[SevenNet-l3i5 (machine-learned potential)] CaPt₂Zr in #123: ΔE_f = -1.0 eV/atom
[BLYP] AlIn₂NSb₂ in #156 (remark: doubtful: it includes the strain energy of another functional's geometry): ΔE_f = 0.0 eV/atom
[PET-OMAD-S (machine-learned potential)] AlGaSb₅Y₃ in #160: ΔE_f = -0.3 eV/atom
[SevenNet-0 (machine-learned potential)] BaSrGa2Ge2 in P4mm: ΔE_f = -0.4 eV/atom